| crystal | space group | case | theory | remark | result | experiment |
|---|---|---|---|---|---|---|
| orthorhombic nickel monoaluminide | Pmmn | - | HSE06 | - | lowest optical phonon frequency at Γ (imaginary shown as negative) 97.15 cm-1 | - |
| tetragonal SrY₃Zn₂ | P4/mmm | - | PBEsol | - | bulk resistivity at room temperature 99.8 μΩ-cm | - |
| rhombohedral CaCdZn₂Te₄ | R3m | - | r2SCAN+D3(BJ)-ATM | - | formation energy from the elements -0.75 eV/atom | - |
| Li2O | P42/mnm | -3.6% biaxial strain in the (110) plane, other dimensions held | r2SCAN | - | strain energy 17.76 meV/atom; average in-plane normal stress (+ tensile, − compressive) -9.225 GPa | - |
| rhombohedral AuBiS₂ | R3̄m | -1.5% biaxial strain in the (0001) plane | r2SCAN | without LO-TO splitting | highest phonon wavenumber at q = 0 (without LO–TO splitting) 394 cm-1 | - |
| hexagonal BaCaSbH | P6̄m2 | - | AFQMC | - | cohesive energy 3.196 eV/atom | - |
| orthorhombic Cs₂SeF₂Br₃Cl | Fmm2 | - | HSE06 | doubtful: it includes the strain energy of another functional's geometry | enthalpy of mixing ΔH_mix from the I4/mmm end members Cs₂SeF₂Cl₄ and Cs₂SeF₂Br₄ 2.088 meV/atom | - |
| orthorhombic PtSi | Pnma | -1.5% biaxial strain in the (100) plane | PBEsol | - | unit-cell parameter a 5.671 Å; cell length b 3.553 Å; cell length c 5.824 Å; theoretical density 12.63 g/cc; avg. NN distance r_NN 2.424 Å; shortest Pt nearest-neighbour distance 2.424 Å | PtSi (oP8, Pnma): a = 5.93 Å (on the paper's own axes); unstrained PtSi (MnP type, Pnma): density 12.4 g/cm³ |
| trigonal Ca₂SrO₃ | P3̄m1 | - | PBEsol | - | lowest optical phonon frequency at Γ (imaginary shown as negative) 118.5 cm-1; mean electronic dielectric constant ε_∞ 3.886; average linear thermal expansion coefficient at 300 K 12.43 ×10⁻⁶ K⁻¹; α_⊥c(300 K) 12.53 ×10⁻⁶ K⁻¹; linear expansion coefficient α_∥c at 300 K 12.22 ×10⁻⁶ K⁻¹; Grüneisen constant γ at 300 K 1.627 | - |
| tetragonal CuAgCdGeTe₄ | I4̄ | - | HSE06 | - | computed band-gap energy 0.62 eV | - |
| triclinic Lu₃CuO₆ | P1̄ | +1% uniaxial strain along [100] | HSE06 | - | computed band-gap energy 2.03 eV | - |
| ScRuNiGa | F-43m | - | GAM | - | stiffness matrix element C44 97.46 GPa; isotropic Poisson ratio (VRH) 0.259; polycrystalline longitudinal sound velocity 5.658 km/s; polycrystalline transverse sound velocity 3.227 km/s; θ_D from the mean sound velocity 436.7 K | - |
| monoclinic Nb₂WTaC₄ | Cm | - | BLYP | - | volume 11.8 A^3/atom | - |
| cubic MgHfIrGa | F4̄3m | - | HSE06 | - | formation energy from the elements -0.60 eV/atom | - |
| hexagonal Cs₆AgAuO₂ | P6̄m2 | - | r2SCAN50 | - | computed direct band gap 4.341 eV | - |
| Hf4AgC2S | P-6m2 | - | optB88-vdW | - | DOS near E_F (about ±0.2 eV) 0.517 states/eV per atom | - |